Computed values

| Crystal | Symmetry | Case | Method | Remark | Substitutional energy [eV] |
|---|---|---|---|---|---|
| Ba3Sn2O7 | I4/mmm | Ta substituting for Sn, 1 in 4 | PBEsol | - | -3.37 |
| α-LaB3O6 | - | indium on the boron site (3-fold site), sublattice concentration 1/12 | LDA | doubtful: it includes the strain energy of another functional's geometry | 4.56 |
| Hf3Zr3RhSb2 | #157 | scandium on the hafnium site, sublattice concentration 1/9 | PBEsol | - | -0.06 |
| Ba2Mg6Ga3 | #157 | tin on the gallium site, sublattice concentration 1/9 | PBEsol | - | -0.74 |
| ordered In0.875Al0.125P0.25Sb0.75 | #6 | selenium on the phosphorus site (next to 4 In), sublattice concentration 1/4 | HSE06 | doubtful: it includes the strain energy of another functional's geometry | -0.23 |
| MgZn2S3 | #157 | arsenic on the sulfur site (next to 4 Zn), sublattice concentration 1/18 | HSE06 | doubtful: it includes the strain energy of another functional's geometry | 2.97 |
| CaLaCuSe2Te | Cmcm | As substituting for Te, 1 in 6 | r2SCAN+rVV10 | - | 1.35 |
| SrN6 | Fddd | O substituting for N (3-fold site), 1 in 36 | PBEsol | - | -0.48 |
| MgCdSi2P4 | I-4 | Zn substituting for Cd, 1 in 4 | optPBE-vdW | - | -0.28 |
| Ta4V3Rh | #123 | iron on the vanadium site (site 3 of 3), sublattice concentration 1/12 | r2SCAN | - | 0.11 |
| Ni3Se4O10Cl2 | #12 | gallium on the selenium site, sublattice concentration 1/8 | r2SCAN | not the ground state | -0.85 |
| TaSnPtS6 | P1 | V substituting for Ta, 1 in 4 | r2SCAN+rVV10 | doubtful: the cells may differ in a second way, such as a distortion that only some of them made, so their differences needn't come from the stated change | -0.93 |